Simulation summary

r²SCAN+rVV10 run on C2/m Nb2Se(001)/P-3m1 Ge2As2Te5(0001) junction finished: shortest distance across = 2.91 Å, interface dipole = -0.60 eV
r²SCAN+rVV10 run on Fd-3m LaRu2(111)/R-3c Al2O3(0001) junction finished: shortest distance across = 2.54 Å, interface dipole = -0.98 eV
r²SCAN+rVV10 with HSE06 band edges run on P41212 TeO2(110) on R-3m YOF(0001) finished: valence offset (film less substrate) = 0.53 eV, conduction offset (film less substrate) = -2.00 eV
r²SCAN+rVV10 with HSE06 band edges run on Pmc21 ScAlN2(100) [wurtzite (11-20)] on I41/amd TiO2(101) finished: valence offset (film less substrate) = 2.82 eV, conduction offset (film less substrate) = 3.44 eV
r²SCAN+rVV10 with dielectric-dependent hybrid r²SCAN band edges run on I-42d CdSnP2(100) on P-4m2 AlGaAs2(001) [zincblende (100)], fit 4 (remark: not checked against measurements) finished: valence offset (film less substrate) = -0.10 eV, conduction offset (film less substrate) = -0.67 eV
r²SCAN with HSE06 band edges run on a-HfSiO4–Ta3Ni interface (remark: a learned potential made the glass; doubtful) finished: hole barrier = 4.512 eV
r²SCAN with HSE06 band edges run on a-ZrO2–largely disordered AlPt interface (remark: a learned potential made the glass; doubtful) finished: hole barrier = 3.846 eV
r²SCAN run on ZrNi2Ga on 3C-SiC(110) finished: interface energy = 1.72 J/m²
r²SCAN+rVV10 run on I23 Bi12SiO20(110) on Pmc21 ScAlN2(110) [wurtzite (10-10)] finished: work of separation = 2.06 J/m², shortest distance across = 1.82 Å, interface dipole = 0.30 eV
r²SCAN+rVV10 run on Ibam SiS2(100)/Fm-3m HfO2(111) junction finished: work of separation = 0.17 J/m², shortest distance across = 3.18 Å, interface dipole = -0.17 eV
r²SCAN+rVV10 with HSE06 band edges run on Ti(0001) on AlF3(11−20) (rhombohedral trifluoride structure) (remark: the interface didn't stay intact) finished: electron barrier = 3.02 eV
r²SCAN+rVV10 with HSE06 band edges run on Pt(111) on LiCl(001) (rock salt structure) finished: electron barrier = 4.76 eV
r²SCAN+rVV10 with HSE06 band edges run on Pnma BaCu2Se2(100) contacted by I4/m Ti5Se4(110) (remark: this method failed a lab check: a barrier's change between two metals on one substrate) finished: electron barrier = 0.80 eV, hole barrier = 0.89 eV
r²SCAN+rVV10 run on P4/nmm ZrSiSe(001)/P-3m1 HfS2(0001) junction finished: shortest distance across = 3.38 Å, interface dipole = -0.32 eV
r²SCAN+rVV10 with HSE06 band edges run on 1L-InSe/1L-HfS2 (remark: this method failed a lab check: barrier for holes) finished: hole barrier from the lower sheet into the upper = -0.389 eV
r²SCAN+rVV10 run on F-43m TaRuSb(110) on P42/nmc ZrO2(100) finished: work of separation = 2.07 J/m², shortest distance across = 1.92 Å, interface dipole = 1.47 eV
HSE06 + SOC run on InP/In0.3125Al0.125Ga0.5625As, coherently strained to (110)-oriented InP finished: electron barrier from the first layer into the second = -0.175 eV, hole barrier from the first layer into the second = -0.448 eV, calculated first layer's gap = 1.384 eV, calculated second layer's gap = 0.761 eV
r²SCAN with HSE06 band edges run on TaB2/4H-SiC(0001) contact (remark: this method failed its lab check) finished: electron barrier = 0.03 eV, hole barrier = 3.10 eV
r²SCAN+rVV10 run on I4/mcm W5Si3(110)/P42/mnm TiO2(100) junction (remark: this method failed a lab check: work of separation) finished: work of separation = 1.64 J/m²
r²SCAN+rVV10 run on Sn(100)/B-ended Mo2B(001) interface finished: work of separation = 1.76 J/m², work of adhesion (at most twice the metal's surface energy) = 1.19 J/m², contact angle = 0 degrees, spacing = 1.95 Å
r²SCAN+rVV10 run on P63/mmc Co(0001)/Fm-3m MgO(100) junction (remark: this method failed a lab check: work of separation) finished: work of separation = 0.91 J/m²
r²SCAN+rVV10 run on Rh(001)/YF3(111) interface (remark: this method failed a lab check: a work of adhesion's change between two substrates) finished: work of separation = 0.72 J/m², work of adhesion (at most twice the metal's surface energy) = 0.72 J/m², contact angle = 140 degrees
r²SCAN+rVV10 run on Au(111) on MgWO4(−111) (wolframite structure) finished: spacing = 2.43 Å
r²SCAN run on a-ZrO2–largely disordered Al3Mg interface, interfacial oxygen 7 nm⁻² (remark: a learned potential made the glass; this method failed its lab check) finished: effective work function = 3.292 eV
r²SCAN+rVV10 with HSE06 band edges run on Fm-3m MgO(100) on I4/mmm Sr4P2O(001) finished: valence offset (film less substrate) = -2.76 eV, conduction offset (film less substrate) = 2.02 eV
HSE06 run on F-43m CdSe(110) on P-4m2 CdZnTe2(112) [zincblende (110)] (remark: not checked against measurements) finished: valence offset (film less substrate) = -0.89 eV, conduction offset (film less substrate) = -1.04 eV
r²SCAN run on P substituting for Si at the Er3Si5(0001)/Si(111) interface, 1.3×10¹⁴/cm² (remark: a lone dopant may differ; an idealized interface; this method failed its lab check) finished: electron barrier = 0.11 eV, hole barrier = 0.67 eV
r²SCAN+rVV10 run on Ni(111)/1L SnSe contact (remark: the sheet didn't stay whole) finished: unrelaxed work of separation = 1.661 J/m², spacing = 2.224 Å, work function of the contact = 4.982 eV, change of vacuum level on adding the sheet = -0.850 eV
r²SCAN run on a-La0.8B0.2O1.5/4H-SiC interface (remark: a learned potential made the glass) finished: insulator density = 5.760 g/cm³, insulator's optical permittivity = 3.979
r²SCAN+rVV10 run on I4/mcm CuAl2(110)/Fm-3m K2Te(111) junction (remark: this method failed a lab check: work of separation) finished: work of separation = 0.38 J/m²
r²SCAN+rVV10 run on P6/mmm TaB2(10-12)/P4/nmm CaHI(001) junction (remark: this method failed a lab check: work of separation) finished: work of separation = 0.58 J/m²
r²SCAN with HSE06 band edges run on VNi2/α-Ga2O3(0001) contact (remark: this method failed its lab check) finished: electron barrier = 0.39 eV, hole barrier = 4.24 eV